Simulation summary

Q: What does DFT (PBEsol) give for a (110) slab of Mg4MnPd5 (P4/mmm) (4.3-Å-thick slab) (remark: not the ground state)?
A: The surface energy is 1.34 J/m2.